First-principles data

Calculations on LaSbAs2O8 (I-4) with PBEsol0 (remark: doubtful: the cell and its end members may not have kept one structure) yield a ΔE<sub>mix</sub> vs. I41/a LaAsO<sub>4</sub> and I41/a SbAsO<sub>4</sub> of 9.496 meV/atom.